We ran r2SCAN on YAu<sub>4</sub>GaAl<sub>2</sub> (R-3m) and found that its bare conduction-electron plasma energy E<sub>p</sub> is 5.60 eV, its smallest principal value of unscreened ħω_p is 3.19 eV, its lowest bulk plasmon energy is 13.31 eV, its plasmonic FOM (−Re ε/Im ε) at 633 nm is 0.21, its solar absorptance at zero transmittance is 33 % and its fraction of daylight transmitted by a 10-nm-thick film is 17 %.
We ran r2SCAN on Zr<sub>2</sub>GaSb<sub>3</sub> (P-4m2) and found that its imaginary part of the interband dielectric function at 3 eV is 22 and its imaginary part of the interband dielectric function at 5 eV is 13.
When NaLiPtF6 (P-31c) is calculated with r2SCAN shifted to the HSE06 gap, the refractive index for 589 nm light polarised normal to the c axis is 1.62 and the index of refraction for c-polarized light (589 nm) is 1.60.
When BaAu4Ga (C2/m) is calculated with r2SCAN, the electronic density of states N(E<sub>F</sub>) with SO coupling is 0.37 per eV per atom.
We ran r2SCAN shifted to the HSE06 gap on Sr<sub>6</sub>MnN<sub>5</sub> (P6<sub>3</sub>/mcm) and found that its long-wavelength limit of the optical refractive index n<sub>∞</sub> is 2.39, its electronic part of the relative permittivity (ε<sub>el</sub>) is 5.71, its refractive index at 589 nm is 2.85, its static electronic birefringence is 0.091, its birefringence at 589 nm is 0.541 and its threshold energy for direct absorption of 1 per micrometer is 1.94 eV.
When CuAlTeS (I212121) is calculated with r2SCAN, the B<sub>0</sub> is 67 GPa.
When LaRhAl<sub>4</sub>Si<sub>2</sub> (P4/mmm) is calculated with r2SCAN, the ρλ along the worst axis is 29.4 ×10⁻¹⁶ Ω m².
When Sc<sub>4</sub>SiS<sub>2</sub> (Cmcm) is calculated with r2SCAN, the mean atoms-in-molecules (AIM) charge on Sc is 1.43 e, the mean atoms-in-molecules (AIM) charge on Si is -2.25 e and the mean atoms-in-molecules (AIM) charge on S is -1.73 e.
We ran r2SCAN on PtSi<sub>2</sub> (Cmce) and found that its Pt 5d PDOS per atom integrated over occupied states is 8.9, its platinum 5d band centre (filled states only, Fermi level at zero) is -5.87 eV, its Si 3p PDOS per atom integrated over occupied states is 2.7 and its silicon 3p band centre (filled states only, Fermi level at zero) is -5.47 eV.
We ran r2SCAN on Sr<sub>4</sub>Zn<sub>3</sub> (R-3m) and found that its imaginary part of the interband dielectric function at 0.5 eV is 105, its imaginary part of the interband dielectric function at 0.75 eV is 60, its imaginary part of the interband dielectric function at 1 eV is 30, its imaginary part of the interband dielectric function at 1.25 eV is 18, its imaginary part of the interband dielectric function at 1.5 eV is 10 and its imaginary part of the interband dielectric function at 2 eV is 7.2.
We ran r2SCAN on Hf<sub>6</sub>CoAl<sub>2</sub> (P-62m) and found that its 11 component of the elastic stiffness tensor in Voigt notation is 214 GPa, its 12 component of the elastic stiffness tensor in Voigt notation is 87.7 GPa, its 13 component of the elastic stiffness tensor in Voigt notation is 75.8 GPa, its 33 component of the elastic stiffness tensor in Voigt notation is 207 GPa and its 44 component of the elastic stiffness tensor in Voigt notation is 78.3 GPa.
We ran r2SCAN+U on Ni<sub>2</sub>MnIrO<sub>8</sub> (Cmmm) and found that its N_3d(E<sub>F</sub>) of Ni in states/(eV·Ni atom) is 0.28, its N_3d(E<sub>F</sub>) of Mn in states/(eV·Mn atom) is 0.18, its N_5d(E<sub>F</sub>) of Ir in states/(eV·Ir atom) is 0.54 and its N_2p(E<sub>F</sub>) of O in states/(eV·O atom) is 0.32.
When LiAcNbN3 (C2/c) is calculated with r2SCAN shifted to the HSE06 gap, the long-wavelength limit of the optical refractive index n<sub>∞</sub> is 2.74, the electronic part of the relative permittivity (ε<sub>el</sub>) is 7.53, the refractive index at 589 nm is 3.06, the static electronic birefringence is 0.252, the birefringence at 589 nm is 0.420 and the threshold energy for direct absorption of 1 per micrometer is 2.37 eV.
When Cs<sub>2</sub>MoOS<sub>3</sub> (Pnma) is calculated with r2SCAN+rVV10, the electric field gradient V<sub>zz</sub> at Mo is -2.20 ×10²¹ V/m², the EFG asymmetry (Mo) is 0.36, the Mo quadrupolar coupling magnitude is 1.17 MHz, the highest Mo NQR frequency is 0.342 MHz, the electric field gradient V<sub>zz</sub> at O is -0.147 ×10²¹ V/m² and the EFG asymmetry (O) is 0.40.
When CaNi<sub>7</sub>O<sub>12</sub> (Im-3) is calculated with r2SCAN+U, the mass per unit volume is 5.81 g cm⁻³.
We ran r2SCAN on ZnHfN<sub>2</sub> (P3m1) and found that its mean atoms-in-molecules (AIM) charge on Zn is 1.08 e, its mean atoms-in-molecules (AIM) charge on Hf is 2.43 e and its mean atoms-in-molecules (AIM) charge on N is -1.75 e.
We ran r2SCAN on MgPd6Te (P4/mmm) and found that its optical absorption per unit volume of a small spherical particle in water between 400 and 700 nm is 15 μm²/μm³ and its optical absorption per unit volume of a small spherical particle in water between 700 and 1350 nm is 4.1 μm²/μm³.
When wadeite-type Rb<sub>2</sub>ZrSi<sub>3</sub>O<sub>9</sub> is calculated with r2SCAN, the minimum silicon–oxygen bond distance d<sub>min</sub> is 1.60 Å, the minimum zirconium–oxygen bond distance d<sub>min</sub> is 2.09 Å and the minimum rubidium–oxygen bond distance d<sub>min</sub> is 2.96 Å.
When Sc6Ga2Al (P-62m) is calculated with r2SCAN, the electric field gradient V<sub>zz</sub> at Ga is 11.4 ×10²¹ V/m², the EFG asymmetry (Ga) is 0.00, the Ga quadrupolar coupling magnitude is 47.2 MHz, the highest Ga NQR frequency is 23.6 MHz, the electric field gradient V<sub>zz</sub> at Al is 2.88 ×10²¹ V/m² and the EFG asymmetry (Al) is 0.00.
When C26H22CuN4O10 (P-1) is calculated with r2SCAN+rVV10, the energy above the convex hull is 327 meV per atom, the cohesive energy is 5.04 eV per atom and the mass per unit volume is 1.68 g cm⁻³.
When Fr2NaHoCl6 (Fm-3m) is calculated with r2SCAN+rVV10 shifted to the HSE06 gap (remark: 4f levels left out), the long-wavelength limit of the optical refractive index n<sub>∞</sub> is 1.70, the electronic part of the relative permittivity (ε<sub>el</sub>) is 2.90, the refractive index at 589 nm is 1.72, the ν<sub>d</sub> is 47, the threshold energy for direct absorption of 1 per micrometer is 6.82 eV and the calculated onset–gap separation (E<sub>onset</sub> − E<sub>gap</sub>) is 0.14 eV.
We ran r2SCAN+U on Mg<sub>6</sub>MnCrO<sub>8</sub> (P4/mmm) (remark: metallic, and in good metals electrons carry most of the heat) and found that its K/μ is 1.57, its P-wave velocity V<sub>P</sub> is 8.72 km s⁻¹, its sound velocity v<sub>T</sub> (shear mode) is 5.12 km s⁻¹, its mean acoustic wave velocity is 5.68 km s⁻¹, its θ<sub>Debye</sub> is 791 K and its minimum lattice thermal conductivity is 2.3 W m-1 K-1.
When BaSrGa<sub>2</sub> (Amm2) is calculated with r2SCAN, the N_5d(E<sub>F</sub>) of Ba in states/(eV·Ba atom) is 0.86, the N_4d(E<sub>F</sub>) of Sr in states/(eV·Sr atom) is 0.64, the N_4s(E<sub>F</sub>) of Ga in states/(eV·Ga atom) is 0.023 and the N_4p(E<sub>F</sub>) of Ga in states/(eV·Ga atom) is 0.95.
We ran r2SCAN on ScPtAlSi (C2/m) and found that its mean Bader atomic volume of scandium is 11.1 Å3, its mean Bader atomic volume of platinum is 27.9 Å3, its mean Bader atomic volume of aluminum is 11.0 Å3 and its mean Bader atomic volume of silicon is 15.4 Å3.